Calculated properties

According to r2SCAN+rVV10, Na$_{3}$Ag$_{3}$CdBr$_{8}$ (R$\bar{3}$m) has a NN Cd–Br separation of 2.80 Å, a NN Ag–Br separation of 2.88 Å and a NN Na–Br separation of 2.92 Å. According to r²SCAN, Ca$_{2}$BiSbO$_{6}$ (R3) has a NN Sb–O separation of 1.97 Å, a NN Bi–O separation of 2.24 Å and a NN Ca–O separation of 2.31 Å. According to r²SCAN, Sr$_{2}$TaNiS$_{5}$ (P2$_{1}$) has a NN Ni–S separation of 2.19 Å, a NN Ta–S separation of 2.37 Å and a NN Sr–S separation of 2.89 Å. At the r²SCAN level, Sr$_{2}$PtAl (Amm2) shows a NN Pt–Al separation of 2.46 Å, a NN Sr–Al separation of 3.25 Å and a NN Sr–Pt separation of 3.31 Å. At the r²SCAN level, BaIrZn$_{3}$ (Imma) shows a NN Ir–Zn separation of 2.44 Å and a NN Ba–Zn separation of 3.44 Å. At the r²SCAN level, Sc$_{3}$Mg$_{2}$In$_{3}$ (Immm) shows a NN Mg–In separation of 3.02 Å, a NN Sc–In separation of 3.08 Å and a minimum Sc–Sc interatomic distance of 3.13 Å. At the r²SCAN level, Sr$_{8}$Mn$_{3}$N$_{8}$ (C2/m) shows a NN Mn–N separation of 1.71 Å and a NN Sr–N separation of 2.53 Å. According to r²SCAN, Mn$_{2}$Co$_{2}$Ir$_{2}$AlSi (P$\bar{4}$m2) has a NN Ir–Si separation of 2.50 Å, a NN Mn–Ir separation of 2.50 Å, a NN Mn–Co separation of 2.52 Å and a NN Co–Al separation of 2.55 Å. At the r²SCAN level, Hf$_{4}$ZnGa$_{10}$Al (P4mm) shows a NN Hf–Ga separation of 2.78 Å, a minimum Ga–Ga interatomic distance of 2.79 Å, a NN Hf–Al separation of 2.79 Å and a NN Hf–Zn separation of 2.79 Å. According to r²SCAN, Ca2C2At (C2/c) has a minimum C–C interatomic distance of 1.29 Å, a NN Ca–C separation of 2.44 Å and a NN Ca–At separation of 3.37 Å. At the r²SCAN level, La4PdGa (C2/c) shows a NN La–Pd separation of 2.93 Å and a NN La–Ga separation of 3.23 Å. According to r²SCAN, Sc$_{4}$NiPd$_{2}$Ag (R$\bar{3}$m) has a NN Sc–Ni separation of 2.72 Å, a NN Sc–Pd separation of 2.76 Å and a NN Sc–Ag separation of 2.90 Å. At the r²SCAN level, Mg2Ag4ZnGa2 (C2/m) shows a NN Ag–Ga separation of 2.74 Å, a NN Ag–Zn separation of 2.74 Å and a NN Mg–Ag separation of 2.81 Å. According to r2SCAN+rVV10, CsZn2InCl6 (C2/c) has a NN Zn–Cl separation of 2.21 Å, a NN In–Cl separation of 2.97 Å and a NN Cs–Cl separation of 3.53 Å. At the r2SCAN+rVV10 level, SrAg2Sb2 (P4/nmm) shows a NN Ag–Sb separation of 2.67 Å and a NN Sr–Sb separation of 3.50 Å. At the r2SCAN+rVV10 level, NaCuSc2Cl8 (P-1) shows a NN Cu–Cl separation of 2.21 Å, a NN Sc–Cl separation of 2.39 Å and a NN Na–Cl separation of 2.63 Å. According to r²SCAN, Ca$_{2}$Ir$_{4}$AlGe$_{3}$ (P$\bar{4}$m2) has a NN Ir–Ge separation of 2.47 Å, a NN Ir–Al separation of 2.50 Å and a NN Ca–Ge separation of 3.17 Å. According to r2SCAN+U+rVV10, AgNiCl$_{4}$ (P2/m) has a NN Ni–Cl separation of 2.39 Å and a NN Ag–Cl separation of 2.49 Å. At the r²SCAN level, CaNiCuSi2 (I-4m2) shows a NN Cu–Si separation of 2.34 Å, a NN Ni–Si separation of 2.34 Å and a NN Ca–Si separation of 3.09 Å. According to r²SCAN, LaHfAu$_{2}$Ga$_{2}$ (P$\bar{6}$m2) has a NN Au–Ga separation of 2.56 Å, a NN Hf–Au separation of 2.96 Å and a NN La–Ga separation of 3.37 Å. According to r²SCAN, Zr$_{10}$AuBi$_{6}$ (P$\bar{3}$1m) has a NN Zr–Au separation of 2.79 Å, a minimum Zr–Zr interatomic distance of 2.97 Å and a NN Zr–Bi separation of 2.99 Å. According to r2SCAN+rVV10, C$_{6}$H$_{6}$BrCdNO$_{3}$ (P$\bar{1}$) has a NN H–O separation of 0.97 Å, a NN H–C separation of 1.08 Å, a NN C–O separation of 1.25 Å, a NN N–C separation of 1.33 Å, a minimum C–C interatomic distance of 1.39 Å and a NN N–Cd separation of 2.28 Å. At the r²SCAN level, Rh$_{2}$TaSi (Cmcm) shows a NN Rh–Si separation of 2.39 Å and a NN Ta–Si separation of 2.67 Å. At the r²SCAN level, barium pyroborate (Ba$_{2}$B$_{2}$O$_{5}$) (Immm) shows a NN B–O separation of 1.37 Å and a NN Ba–O separation of 2.68 Å.